First-principles data

## Rb₄Li₆Mg₅H₇F₁₃ (Pmmm)
the Bethe-Salpeter equation (on r2SCAN's bands) results
lowest singlet exciton binding energy from the Bethe–Salpeter equation: 0.967 eV
singlet–triplet exchange splitting of the lowest exciton: 1101.6 meV
f_osc (first bright exciton, optimal polarization): 16.2 per nm³
first bright exciton's total oscillator strength: 5.41 per nm³
energy of the first non-dark singlet exciton relative to the lowest singlet: 0.000 meV
energy separation from S1 to the first bright excitonic state: 0.000 meV

## AlN (aluminum nitride) (P3m1)
DFT (r2SCAN) results
heat of formation: -1.6 eV per atom
experiment: AlN (wurtzite, P63mc): formation enthalpy = -318.4 kJ/mol (300 K)

## Zr3SnO8 (P1)
hybrid DFT (HSE06) results
magnetic moment per atom: 0.0 μB per atom

## BeAl₄S₇ (C2)
DFT (r2SCAN) results
theoretical density: 2.33 g/cc
decomposition energy ΔEd (compound minus competing phases): 5 meV/atom
cohesion energy: 4.48 eV per atom

## BaYInWO₆ (R3m)
the Bethe-Salpeter equation (on r2SCAN's bands, from G0W0's gap) results
calculated E_opt (lowest bright exciton, QP gap from G0W0): 2.93 eV

## Ga₂Cr₃O₁₂ (R3̄)
DFT (r2SCAN) results
shear modulus: 27 GPa
elastic modulus: 64 GPa

## ZnPt₃O₄ (P2/m)
DFT (r2SCAN) results
V/N: 12 Å3/atom

## TaWAs₂ (P6̄m2), (202̄3) surface plane
DFT (r2SCAN) results
surface energy per unit area: 1.7 J m⁻²

## ScSeS (P1̄)
hybrid DFT (HSE06) results
calculated minimum direct band gap: 1.99 eV
calculated Eg (with SOC): 1.93 eV

## SnIF (P2₁)
DFT (r2SCAN) results
shear modulus: 6 GPa
elastic modulus: 15 GPa

## HfOS (hafnium oxysulfide) (Pnma)
hybrid DFT (HSE06) results
calculated minimum direct band gap: 3.19 eV

## TlGeTe2 (I4/mcm), (110) surface
r2SCAN+rVV10 results
work function: 3.7 eV

## HgW2Te4 (R-3m)
r2SCAN+rVV10 results
V/N: 26 Å3/atom

## GeS₂ (germanium disulfide) (C2/c)
DFT (r2SCAN) results
high-frequency dielectric constant: 4.88

## chalcopyrite AgInS2 (I-42d), temperature: 600, bands: hse06, doping: 19
r2SCAN's bands fitted to HSE06's (with spin-orbit coupling) results
bandgap of the input band structure (HSE06 with spin-orbit coupling, negative if the bands overlap): 1.49 eV

## TiGeO4 (Cmmm)
hybrid DFT (HSE06) results
heat of formation: -2.4 eV per atom

## Ti₂SiC MAX phase
DFT (r2SCAN) results
shear modulus: 128 GPa
elastic modulus: 309 GPa

## ZrNbWO₆(AsO₄) (P4₂), carriers: holes
HSE06 with spin-orbit coupling where it matters, at 300 K results
HSE06 hole DOS mass: 4.55 m_0

## YNiC₂ (Amm2)
DFT (r2SCAN) results
V/N: 12 Å3/atom

## Ir2Be3 (I4/mmm)
DFT (PBEsol) results
compression modulus: 239 GPa

## rhombohedral bismuth ferrite
PBEsol+U, for one domain at 0 K results
abs(d33): 15.8 pC/N

## LiIn₄P₃TeS (Imm2), (011) surface plane
r2SCAN+rVV10 results
surface energy per unit area: 0.7 J m⁻²

## NiRh₂ZrO₆ (R3)
hybrid DFT (HSE06) results
calculated minimum direct band gap: 3.52 eV

## GeSb₄Te₄ (P3̄m1)
r2SCAN+D4 results
remark: only rough, in a semimetal
principal plasma energy ratio ħω_p,mid/ħω_p,max: 1